DFT results

PBEsol on HSE06 geometries gives Si on Ga's site next to Si on Ga's site in zinc-blende GaP in F-43m (charge +1, spin 1/2, about C2v symmetry, nucleus: P with 2 Si at 2.30 to 2.31 Å and 2 Ga at 2.42 Å, 2.3 Å from the atom with the most spin) (remark: the isotropic part lacks core polarization; in a test radical the isotropic part was over 25% off the all-electron value) an A_iso(³¹P) of 595 MHz and an axial hyperfine parameter b of phosphorus-31 (with A∥ = a + 2b) of -11.7 MHz.